amorphous SiO2 with 4.1 OH per nm², band of the bend of OH bonded to Hf and Si (one mode per cell) at the reacting site before the step O-H* + O-HfBr3* → (O)2HfBr2* + HBr (earlier: HfBr4 binds at O-H and loses Br as HBr), 1.5 nm² cell by PBEsol (remark: not checked against measurements; one small patch, and a learned potential made the glass; rough, from few k-points) => in-plane infrared intensity Ix + Iy per cell 88 km/mol
AlNi (Pm-3m, #221), I bound to the Ni vacancy, I with 8 Al and 6 Ni neighbors, incl. vacancy formation, μ_I from HI with H2 released, μ_Ni from pure Ni by RPBE on rescaled r2SCAN geometries (remark: not checked against measurements) => dissolution energy neglecting zero-point vibrations 6.41 eV, energy of dissolution (r2SCAN ZPVE included) 6.43 eV
Li/Y co-substituted wurtzite ZnO with cation-site fractions of 4.17% Li and 4.17% Y, zero external stress, single Zn44Li2Y2O48 SQS cell, concerted ferroelectric switching via layered hexagonal geometry by r2SCAN+rVV10 => mean anion travel with respect to the cation sublattice 1.208 angstrom, path-averaged Z* per anion -2.00 e
SnZn2O4 (P4122, #91), Mg replacing Zn, at the 4a Wyckoff position with 6 O nearest neighbours, average distance 2.13 Å by DD-RSH-CAM (remark: this charge state isn't settled) => nearest-neighbour Mg–O distance, charge state +2 1.96 angstrom, off-center distance of the Mg dopant, charge state +2 0.25 angstrom, nearest-neighbour Mg–O distance, charge state +1 2.01 angstrom, off-center distance of the Mg dopant, charge state +1 0.11 angstrom, nearest-neighbour Mg–O distance, charge state 0 2.05 angstrom, off-center distance of the Mg dopant, charge state 0 0.05 angstrom